DFT results

We ran rev-vdW-DF2 on an ordered monolayer of the thiol C8H18S (R-SH → RS* + H*, R = octyl, H* on a surface anion) on bare monoclinic HfO<sub>2</sub>(001) substrate (2.53 molecules/nm², 2 per cell) (remark: includes a rearrangement of the surface) and found that its no. of gauche bonds in tails is 0 per cell, its average number of bonds anchoring the adsorbate to the surface is 1 per molecule and its average S(molecule)–Hf(surface) bond distance is 2.49 Å.